La1 Pd1 Pt4 [No. 187] by r2SCAN -> lattice constant a 5.397 Å, unit cell dimension c 4.419 Å, density 15.28 g/cm3, nearest-neighbor distance averaged over all atoms 2.767 Å